| Compound | Symmetry | Case | Method | Result |
|---|---|---|---|---|
| HfZr2TiO8 | C222, #21 | - | DFT (PBEsol) | calculated band gap 3.04 eV |
| 3R-tungsten disulfide | - | biaxial ε_∥ = -2.4%, (0001) plane | MS2 | mean electron effective mass 0.46 electron masses |